Bi₄P₃Cl₃ [C2/m], biaxially strained by -2.25% in the (001) plane by PBE+D3(BJ) => longest P–X distance (X = first-shell neighbor) 2.842 Å, out-of-plane strain ε_⊥ for the (001) orientation 2.461 %
IrRu₂NbO₈ [Cmm2], uniaxial strain ∥ [001]: +1% by SevenNet-l3i5 (machine-learned potential) => total energy per atom referenced to zero strain 0.596 meV atom⁻¹, uniaxial tensile stress (negative in compression) 1.774 GPa
YAgTe2 [P-421m], -1% uniaxial strain along [110] by PBE0@PBE => calculated minimum direct band gap 2.290 eV
ordered GaTe₀.₂₅Se₀.₇₅ [P3m1], -2.25% [1-100] uniaxial strain, lateral dimensions fixed by PBE+D3(BJ) => nearest-neighbor distance averaged over all atoms 2.480 Å, shortest Ga–neighbor distance in the first coordination shell 2.439 Å, longest Ga–X distance (X = first-shell neighbor) 2.612 Å
H2CoO2 [P-3m1], +1.6% biaxial strain in the (0001) plane by r2SCAN+rVV10 (remark: doubtful: the average over energy may be far from the value at the Fermi level itself, and can even change the other way) => N(E) within ~0.2 eV of E_F 1.056 states/eV per atom
wurtzite indium antimonide [P6₃mc], under +1.5% shear between [0001] and [11-20] by PBE+D3(BJ) => total energy per atom referenced to zero strain 0.370 meV atom⁻¹, shearing stress 0.224 GPa
MnLiF₃ [R-3], biaxially strained by -0.5% in the (11-20) plane by r2SCAN => net spin moment 0.00 μB/atom
ordered ZrIn₁.₅Al₁.₅ [P-4m2] by PET-OMAD-S (machine-learned potential) => mean atomic volume 19.3 A^3/atom
ordered MoS₁.₅Te₀.₅ [P3m1], biaxially strained by -4.5% in the (0001) plane by LDA+SOC => calculated energy gap 0.40 eV
ScTaV4 [F-43m] by PET-OMat-S (machine-learned potential) (remark: without LO-TO splitting) => highest-frequency Γ mode without LO–TO splitting 275 cm^-1
L10 PdCo by r2SCAN => net spin moment 1.20 μB/atom; vs measured: PdCo (phase not stated): saturation moment per atom = 1.16 μB
PbGeSi₂O₈ [P3] by PBE => mean atomic volume 18.8 A^3/atom